DFT results

formula  system  theory  remark  theoretical band center of the majority-spin W d states within the gap relative to E_VBM [eV]  theoretical bottom of the majority-spin W d level in the gap, above the valence band edge [eV]  theoretical upper band edge of the in-gap W d level (majority spin) above the VB edge [eV]  fractional occupation of the majority-spin W d level within the gap [%]  W site-projected fraction of the majority-channel W d-like gap level [%]
α-Ga2O3 (R-3c) with W on 3.12% of the Ga sites (1.3×10²¹ cm⁻³)  periodic array of neutral dopants, at the undoped r2SCAN lattice, site symmetry 3, no spin-orbit coupling  HSE06 on r2SCAN geometries  not checked against measurements  3.76  3.71  3.85  100  78
substitutionally W-doped MgZnO₂ (Pmc21, 12.5% of Zn sites, 2.6×10²¹ cm⁻³)  ordered alloy, periodic array of neutral dopants, at the undoped r2SCAN lattice, site symmetry m, no spin-orbit coupling  HSE06 on r2SCAN geometries  not checked against measurements; the host is distorted throughout the cell; another form is close in energy, and other methods may prefer it; the valence band edge is ill-defined  2.88  2.81  2.91  100  73